Computed values

1. N occupying the oxygen site in a-InGaZnO4 cooled from the melt at 3 K/ps, oxygen site, original nearest neighbors: Zn 1.98 Å, In 2.15 Å, In 2.17 Å, In 2.19 Å: HSE06 (remark: a learned potential made the glass; not checked against measurements, and a related check on crystals missed; a single hole may be bound too weakly; one site in one model) transition level below conduction band (+1/0) 0.95 eV, transition level below conduction band (0/-1) 0.98 eV, transition level above valence band (+1/0) 1.69 eV, transition level above valence band (0/-1) 1.66 eV